{"formula": "dissociation of Al(N(CH3)2)3I* into Al(N(CH3)2)3* and I* on Al/Sc-terminated Al3Sc(111)", "xc": "r²SCAN+rVV10//rev-vdW-DF2", "remark": "this method puts whole depositions too far uphill", "reaction energy (each species adsorbed separately) [eV]": -0.31}
{"formula": "reaction H2* + F* → HF* + H* on Al-terminated γ-TiAl(110)", "xc": "rev-vdW-DF2", "remark": "this method missed its lab check; only an estimate, as no saddle converged", "activation barrier from the separately adsorbed reactants [eV]": 1.21}
{"formula": "Mo in place of one Ti atom 4.2 Å below the TiN(100) surface", "xc": "rev-vdW-DF2", "remark": "this method missed its lab check on pure metals", "substitution energy (Mo taken from solid Mo, Ti returned to solid Ti) [eV]": 3.16}
{"formula": "Ir(111), with a quarter layer of O in fcc hollows (2×2)", "case": "surface Ir atom (bonded to 9 Ir, and to Cl of the adsorbate; 1.2 Å below the adsorbate-free surface's top heavy atom; one of 2 alike) beside reacted PCl3 (split into Cl2P (on Ir and O) and Cl (on Ir)), coverage 0.98 per nm²", "xc": "r²SCAN on r²SCAN+rVV10 geometries", "remark": "other products may be lower", "Bader charge of Ir (ground state) [e]": 0.06, "Bader charge of Ir (with the core hole, counting its charge) [e]": -0.10, "range of the initial-state Ir 4f7/2 shifts over the like atoms (highest less lowest) [eV]": 0.17}
{"formula": "CH2NCH(a) → CHNCH(a) + H(a) on CoAl(110)-Al/Co", "xc": "RPBE//rev-vdW-DF2", "activation barrier from the adsorbed reactant [eV]": 0.82}
{"formula": "HfO2:Nb,N (Pbcn, Nb cation fraction 3.12%, N anion fraction 1.56%)", "case": "zero stress, one Hf31NbO63N special quasirandom structure (SQS)", "xc": "r²SCAN+rVV10", "effective coordination number of Nb": 5.1, "mean bond length of Nb [Å]": 1.987, "effective coordination number of Hf": 5.8, "mean bond length of Hf [Å]": 2.081, "effective coordination number of O": 2.9, "mean bond length of O [Å]": 2.080}
{"formula": "ordered Hf0.5Zr0.5O2", "sg": "#7", "case": "Pt replacing Hf (Pt(Hf)), polar orthorhombic phase, Hf and Zr in alternate (001) planes, charge -2, atom: Zr with 7 O at 2.04 to 2.33 Å and 1 Pt at 2.86 Å, 2.9 Å from the defect", "xc": "HSE06 ΔSCF on r²SCAN geometries", "remark": "such values missed their lab check, which had only other elements", "core-level Zr 3d binding-energy shift (relative to the perfect crystal) [eV]": -0.31}
{"formula": "aqueous conversion of [Ni(C2H4NO2)(H2O)4]⁺ (octahedral, triplet, ligand bound by 1 O on N and 1 carbonyl O, protonated at amide N) to [Ni(C2H4NO2)(H2O)5]⁺ (octahedral, triplet, ligand bound by 1 carbonyl O, protonated at amide N)", "case": "balanced by liquid water; ligand, in any protonation state: acetohydroxamate", "xc": "PBE0-D3(BJ)/SMD//B3LYP-D4 with no outer waters", "remark": "not checked against measurements; a structure keeps a stray imaginary mode", "standard Gibbs energy change at 25 °C [kJ/mol]": 26.2}
{"formula": "an isolated pair of neutral V and Ga atoms", "case": "lowest electronic state found, head-on collision, by centre-of-mass energy", "xc": "scalar-relativistic LDA", "remark": "not checked against measurements", "distance of closest approach (at 1000 eV) [Å]": 0.527, "distance of closest approach (at 3000 eV) [Å]": 0.369}
{"formula": "a regular Al-O bond near the interface of Al2O3 on GaN(0001)", "case": "1.6 Å into the amorphous Al2O3 from interface 1, the Ga face, (0001), of GaN against Al2O3, total charge 0, reaction: among the atoms of Al-O + HF, a step that breaks O-Al, Al-O and O-Al and forms Ga-O, O-Al, O-Al, O-Al, Al-O and Al-F", "xc": "RPBE", "remark": "one path at one site in one model; not checked against measurements", "reaction energy (final less initial state) [eV]": -0.15}
{"formula": "β-silicon nitride", "sg": "#176", "case": "Mn replacing Si (Mn(Si)), total spin moment of 2 μB in the +1 charge state and 3 μB in the 0 charge state", "xc": "DD-r²SCAN", "transition level above valence band (+1/0) [eV]": 0.86, "transition level below conduction band (+1/0) [eV]": 6.09}
{"formula": "gas-phase dissociation SnMe2Cl2⁻ → SnMe2Cl + Cl⁻", "xc": "ωB97M-V//ωB97X-D3(BJ)", "remark": "not checked against measurements", "dissociation energy at 0 K [eV]": 1.61}
{"formula": "amorphous In_1Ga_1O_x", "xc": "HSE", "remark": "a learned potential made the glass; not checked against measurements", "mean electron effective mass [m_e]": 0.257}
{"formula": "gaseous Ti(OH)3", "case": "name: trihydroxotitanium", "xc": "ωB97M-V//ωB97X-D3(BJ)", "remark": "not checked against measurements", "vertical ionization energy [eV]": 7.77, "adiabatic ionization energy [eV]": 7.46, "adiabatic electron affinity [eV]": 0.18, "anion vertical detachment energy [eV]": 0.93}
{"formula": "cubic SiC (3C, F-43m) with 6.25% of the carbon atoms replaced by indium (3.0×10²¹ cm⁻³)", "case": "periodic neutral impurities, r2SCAN lattice of the undoped host, spin-orbit coupling neglected", "xc": "LAK on r²SCAN geometries", "remark": "not checked against measurements; the valence band edge is ill-defined", "shift on doping of the lowest level into which the valence band edge splits [eV]": -0.555, "spectral weight of the lowest level into which the valence band edge splits [%]": 68, "shift on doping of the second-lowest level into which the valence band edge splits [eV]": 2.016, "spectral weight of the second-lowest level into which the valence band edge splits [%]": 23}
{"formula": "polar dissociation of an isolated ScH2(NH2) molecule to ScH2⁺ and NH2⁻ by electron impact", "xc": "ωB97M-V//ωB97X-D3(BJ)", "remark": "not checked against measurements; a ground state's spin is unsure", "thermochemical threshold energy at 0 K [eV]": 10.37}
{"formula": "LaF3(0001)", "case": "reaction La* + 3 F* + 2 H(Me2amd)(g) → La vacancy + LaF(Me2amd)2(g) + 2 HF(g) (Me2amd = N,N'-dimethylacetamidinate) at a top La atom (originally bonded to 9 F), 1.33 nm² cell", "xc": "rev-vdW-DF2//r²SCAN+rVV10", "remark": "r2SCAN+rVV10 missed its lab check on which materials etch", "overall reaction energy per atom removed [eV]": 6.36}
{"formula": "SiH2Cl2 on Cl-terminated Si(111), all top-layer Si dangling bonds capped by Cl", "case": "molecularly adsorbed at 0.87 per nm²", "xc": "r²SCAN+rVV10", "net Bader charge on the adsorbate [e]": 0.01, "vacuum level shift on adsorption [eV]": -0.10}
{"formula": "a-HfO2 (6.7 OH/nm²)", "case": "reaction O-H* + BCl3 → O-BCl2* + HCl, 1.19 nm² supercell", "xc": "r²SCAN+rVV10", "remark": "this method missed its lab check on barriers; one patch of a glass that a learned potential made; the products lie above the transition state; the saddle covers only an earlier part of the step", "transition-state energy (relative to the separated reactants) [eV]": -1.95}
{"formula": "reaction TiCpCl3* → TiCpCl2* + Cl* on Si-terminated C54-TiSi2(111) precovered with 18.4 Si per nm²", "case": "surface cell area 1.36 nm²", "xc": "r²SCAN+rVV10//rev-vdW-DF2", "remark": "the same calculation in rev-vdW-DF2 missed its lab check on clean surfaces' barriers; the surface itself rearranges; the layer rearranges into a lower form than its reference; the layer is metastable; only an estimate, as no saddle converged; a reactant or product has no intact minimum", "energy of the transition state relative to the gas-phase reactant [eV]": -1.23, "energy of the transition state less that on the clean surface, both relative to the gas [eV]": -1.06}
{"formula": "reaction CH3C(CH2)CH2* → tmm* + H* on Mo/N-terminated β-Mo2N(001)", "case": "tmm: trimethylenemethane", "xc": "harmonic transition-state theory on optB88-vdW//rev-vdW-DF2", "remark": "the same calculation in rev-vdW-DF2 missed its lab check on barriers", "log10 of the forward rate constant in s⁻¹ (200 °C)": 9.9, "log10 of the forward rate constant in s⁻¹ (300 °C)": 10.4, "log10 of the forward rate constant in s⁻¹ (400 °C)": 10.7}
{"formula": "Au2InGa2", "sg": "#194", "xc": "r²SCAN + Boltzmann transport", "remark": "this method missed its lab check", "phonon-limited resistivity at 673 K (along a) [μΩ cm]": 21.9, "phonon-limited resistivity at 673 K (along c) [μΩ cm]": 49.1, "phonon-limited resistivity at 673 K (averaged over directions) [μΩ cm]": 26.9}
{"formula": "the gas-phase dissociation HfCl3 → HfCl2 + Cl", "xc": "CCSD(T)//ωB97X-D3(BJ)", "remark": "not checked against measurements; spin-contaminated", "bond dissociation energy at 0 K [eV]": 5.10}
{"formula": "the reaction Ta(NH2)* → Ta(NH)* + H* on N-terminated ε-TaN(10-11)", "xc": "harmonic transition-state theory on rev-vdW-DF2", "remark": "this method missed its lab check on barriers", "log10 of the forward rate constant in s⁻¹ (200 °C)": 5.2, "log10 of the forward rate constant in s⁻¹ (300 °C)": 6.6, "log10 of the forward rate constant in s⁻¹ (400 °C)": 7.6, "log10 of the backward rate constant in s⁻¹ (300 °C, per site at unit coverages)": -2.8}